## SiO₂(101) (α-cristobalite, 4.9 single silanols/nm²), band of the Hf-O stretch of OH bonded to Hf and O (mixed with the skeletal bend at O bonded to Hf and O; one mode per cell) at the reacting site after the step O-HfCl3* + H2O2 → O-HfCl2(OOH)* + HCl (earlier: HfCl4 binds at O-H and loses Cl as HCl), 1.6 nm² cell
PBEsol results
remark: the product may have lower forms
mean bond distance of the stretching bonds: 2.260 Å

## β-Si₃N₄(0001) surface terminated with 6.0 NH₂ and 6.0 NH per nm², band of the Si-N stretch of NH2 bonded to Hf and Si (3 modes per cell) at the reacting site after the step N-H* + HfI4 → N-HfI3* + HI, 1.5 nm² cell
r²SCAN+rVV10 results
remark: the product may have lower forms
mean bond distance of the stretching bonds: 1.757 Å
Cartesian spring constant between the bonded atoms along the internuclear axis: 16.5 eV/Å²
relative weight of the specified vibration in the band: 50 %

## bare silicon (001) surface with a 2×1 reconstruction, band of the symmetric N-H stretch of NH2 bonded to Ge (one mode per cell) at the reacting site after the step NH3(g) → NH2* + H* (at neighbouring atoms of two dimers in one row (bare Ge and bare Ge)), 2.4 nm² cell
rev-vdW-DF2 results
remark: the product may have lower forms
mean bond distance of the stretching bonds: 1.026 Å

## amorphous InGaZnO4 with 6.9 OH per nm², band of the Si-H stretch of SiH2 bonded to two O (the lower in wavenumber of 2 such; one mode per cell) at the reacting site after the step O-H* + O-SiH3* → (O)2SiH2* + H2 (earlier: SiH3(NiPr2) binds at O-H and loses NiPr2 as HNiPr2), 1.2 nm² cell
r²SCAN+rVV10 results
remark: one small patch, and a learned potential made the glass; the product may have lower forms
mean bond distance of the stretching bonds: 1.499 Å
Cartesian spring constant between the bonded atoms along the internuclear axis: 14.5 eV/Å²